Computed values

formula, space group, system, method, remark, calculated bandgap [eV]
TiWNi2Si2, P21/m, "(010) surface, 5.4 Å film", hybrid DFT (HSE06), -, 0.00
Y3Cu4Zn2, #12, "(110)-oriented surface, 3.9 Å film", hybrid DFT (HSE06), -, 0.00
Sr4Ir2CdIn3, #8, -, HSE12s, -, 0.00
Mg2AgAlSe4, #121, "(100)-oriented surface, 11.9 Å film", DFT-PBEsol, -, 1.15
La3Ni2N3SbP, #63, -, HSE03, -, 0.00
Pt2AgSe3, #164, -, GW (G0W0 from HSE06), doubtful, 0.36
MgLaY, I4mm, -, HSEsol, -, 0.00
TiNb2Mo6, #2, "(001)-oriented surface, 15.1 Å film", DFT (r2SCAN), -, 0.00